Computed values

[PBEsol ΔSCF on r2SCAN+rVV10 geometries] clean, distorted cubic TaN(100) surface, Ta atom (bonded to 5 N, and to N of the surface) of intact adsorbed Ta(NMe2)5, coverage = 0.65/nm2 (remark: its lab check passed, but had no case like this; the thin slab distorts; the surface is metastable, as it has a lower form; partly dissociated, with a bond stretched by over 18%; the slab is probably too thin, so it may be 0.4 eV off; its calibration, in a metal, may not carry over; less sure for a transition metal in a compound): core-level Ta 4f7/2 binding energy (from the Fermi level, calibrated to one measured line) = 24.16 eV